Re impurity at the bcc-Mo Σ19(116)[1-10] STGB, one solute atom per 0.61 nm²
functional: RPBE
remark: the same calculation in r2SCAN missed its lab check
segregation energy from a substitutional site in bulk Mo (negative if bound) (most stable site): -0.48 eV